Task: estimate the HSE06@PBE result for the (10-10) surface plane of wurtzite CSi (8.0 Å film, hydrogen-capped).
Answer: computed electronic band gap 3.98 eV
In the lab, bulk CSi (2H, P63mc) shows a band gap of 3.2 eV.